Simulation summary

With r2SCAN+rVV10 with spin–orbit coupling, we obtain for a single S-for-Mo substitution in a freestanding 2H-MoS₂ monolayer strained in plane to ε_xx = ε_yy = −2% (remark: such values missed their lab check) an ε(+1/0) − E_v of 0.01 eV, an E_c − ε(+1/0) of 1.91 eV, an ε(+1/0) vs. vacuum of -6.02 eV, an ε(0/-1) − E_v of 1.27 eV, an E_c − ε(0/-1) of 0.65 eV and an ε(0/-1) vs. vacuum of -4.76 eV.

With rev-vdW-DF2//r2SCAN+rVV10, we obtain for the reaction F(g) → F(surface) on TiN (100) surface, bare before adsorption, with 11.2 × 10¹⁴ F atoms/cm² adsorbed (0.71 nm² surface cell) (remark: not checked against measurements; the slab may be too thin) a ΔE_r averaged over coverage from 0 to this value of -5.17 eV.

With r2SCAN meta-GGA, we obtain for an O vacancy decorated with 2 F near the interface of amorphous SiO₂ on amorphous InGaZnO₄ (model no. 2) (1.8 Å deep in a-SiO₂, measured from interface 2) (remark: one site in one model; not checked against measurements) a dissociation energy into 2 separate interstitial F atoms 5.4 Å into amorphous SiO₂ (positive if bound), Fermi level at the valence band maximum of amorphous InGaZnO₄ of 2.99 eV, a binding energy (positive if bound) relative to 2 separate atoms of interstitial F 5.4 Å into the amorphous SiO₂, Fermi level at mid-gap of amorphous InGaZnO₄ of 4.50 eV and an E_bind (>0 if bound) with respect to 2 separate F_i at 5.4 Å inside a-SiO₂, E_F at the a-InGaZnO₄ conduction-band minimum of 5.38 eV.

With r2SCAN+rVV10//rev-vdW-DF2, we obtain for the reaction COH* → OH* + C* on Si/Ti-terminated C54-TiSi2(131) (axes a < b < c) (remark: not checked against measurements; the surface itself rearranges) an energy change of the surface reaction, each species adsorbed on its own of -1.38 eV.

Calculations on CH₄* dissociation to CH₃* + H* at the (110) surface of tungsten with harmonic transition-state theory on RPBE//rev-vdW-DF2 yield a log10 of the forward rate constant in s⁻¹ at 200 °C of 1.7, a log10 of the forward rate constant in s⁻¹ at 300 °C of 3.3, a log10 of the forward rate constant in s⁻¹ at 400 °C of 4.4, a 300 °C reverse rate constant per site at unit coverages, log10(k/s⁻¹) of 2.0 and a log10 of the reactive sticking coefficient at 300 °C of -9.7.

Calculations on [Ni(C₆H₆NO₆)(H₂O)₂]− in water (octahedral, triplet, ligand bound by 1 amine N and 3 carboxyl O; ligand, in any protonation state: nitrilotriacetate) with B3LYP-D4/C-PCM with no outer waters yield a highest harmonic vibrational frequency of 3834 1/cm.

With r2SCAN meta-GGA, we obtain for a Ga atom (bonded to 4 O; 3.59 Å from the defect) at an O vacancy holding one H (charge +1; as H on metal; the missing O was bonded to 3 In and 1 Ga; nearest metals In at 2.2 Å, Ga at 2.3 Å, In at 2.3 Å, In at 2.7 Å and Ga at 3.6 Å) in amorphous InGaZnO4 (remark: such values missed their lab check; a learned potential made the glass) a NQCC C_Q for Ga-71 of -9.4 MHz and an EFG tensor asymmetry of 0.56.

With r2SCAN+rVV10 on rescaled rev-vdW-DF2 geometries, we obtain for Ti substituting for one Al atom at a depth of 1.1 Å in Al-terminated Al₃Ta(110) (remark: the same calculation in rev-vdW-DF2 missed its lab check on pure metals) a substitutional formation energy E_form (Ti supplied by solid titanium, Al removed to solid aluminum) of 0.37 eV and a segregation energy relative to the equivalent site 4.0 Å below the surface (negative if this site is favored) of 0.05 eV.

Calculations on the reaction O-H* + Ru(dmpd)2 → O-Ru(dmpd)* + Hdmpd (Ru(dmpd)2 = bis(2,4-dimethylpentadienyl)ruthenium) on amorphous TiO2 with 4.1 OH per nm² (1.46 nm² cell, gas at 10 Pa) with transition-state theory on optB88-vdW//r2SCAN+rVV10 (remark: not checked against measurements; one patch of a glass that a learned potential made) yield a −k_B d ln k_des/d(1/T) of the gaseous product at 250 °C of 1.82 eV and a common logarithm of k_des in s⁻¹ for the volatile product at 250 °C of 3.5.

With r2SCAN+rVV10, we obtain for the reaction GeH3* + H* → GeH2* + H2(g) (elimination from an adsorbed fragment; the group's H leaves with the other site's H) at the two atoms of one dimer (Ge-GeH3 and Ge-H) on 2×1-reconstructed Si(001), otherwise H-terminated (2.36 nm² surface cell) a ZPVE correction to the activation barrier of -0.11 eV.

With rev-vdW-DF2//r2SCAN+rVV10, we obtain for the reaction HBr(g) → HBr(surface, split or whole) on initially bare monoclinic HfO2(-111), after adsorbing 1.5 HBr per nm² (1.31 nm² cell) (remark: not checked against measurements) a ΔE_r averaged over coverage from 0 to this value of -1.96 eV and an interval-averaged reaction energy (coverage from 0.8/nm² to the current coverage) of -1.94 eV.

With PBEsol on HSE06 geometries, we obtain for Cr_Si in α-quartz SiO₂ (charge -2, spin 2, about C2 symmetry, nucleus: Si with 4 O at 1.56 to 1.65 Å, 3.11 Å from the atom with the most spin, mean of 2 alike) a Voronoi spin population of the atom of 0.008 electrons.

With r2SCAN meta-GGA, we obtain for Ta at a Σ = 11 (113)[1-10] symmetric tilt GB in body-centred cubic Mo (most stable solute configuration, Γ = 1/0.99 atoms/nm²) a minimum Ta-Mo distance from the solute of 2.71 angstrom, a Bader charge on the Ta solute atom of 0.84 e and a V_Voronoi of the Ta solute of 20.1 Å^3.

Calculations on the electron-attachment-induced cleavage of vapor-phase TeOF into neutral TeO and the atomic fluorine anion with ωB97M-V//ωB97X-D3(BJ) (remark: not checked against measurements) yield a minimum energy thermochemically required for the reaction at 0 K of 0.36 eV.

Calculations on a free-standing rock-salt (Fm-3m) AlN(110) slab with 12 cation layers (nothing adsorbed on either face) with r2SCAN+rVV10 (remark: not checked against measurements; the k-mesh can miss a band edge) yield an ionisation energy (mean of both faces) of 4.75 eV, an electron affinity averaged over both surfaces of 3.15 eV and a calculated band gap E_g (counting any surface states) of 1.61 eV.

With HSE06 on r2SCAN+rVV10 geometries, we obtain for Ce-doped orthorhombic Pbcn HfO₂ with 6.25% of cation sites doped (on a (001) polar-phase template at -1% epitaxial strain, in its own energetically favored orientation, one Hf₃₀Ce₂O₆₄ quasirandom configuration) (remark: not checked against measurements) a calculated band gap E_g (counting any defect levels) of 4.20 eV.